{"formula": "Sn2PbSSeTe", "sg": "I4mm", "xc": "DFT-LDA", "remark": "doubtful: it includes the strain energy of another functional's geometry", "ΔH_mix relative to Pb₃SSeTe (I4mm) and Sn₃SSeTe (I4mm) [meV per atom]": -11.58}